Formula  Space group  System  Functional  Remark  Result
TaMoS3Te  P2/m  -  rVV10  -  near-Fermi-level density of states (DOS, window half-width ≈ 0.4 eV) 0.511 states/eV per atom; G_H 24.76 GPa; isotropic Young's modulus in the Voigt–Reuss–Hill (VRH) scheme 63.34 GPa; Voigt-Reuss-Hill Poisson ratio ν_VRH 0.279
ScIBr  P21/m  S substituting for Br, 1 in 8  HSE06+D3(BJ)  doubtful: the cells may differ in a second way, such as a distortion that only some of them made, so their differences needn't come from the stated change  near-Fermi-level density of states (DOS, window half-width ≈ 0.4 eV) 0.316 states/eV per atom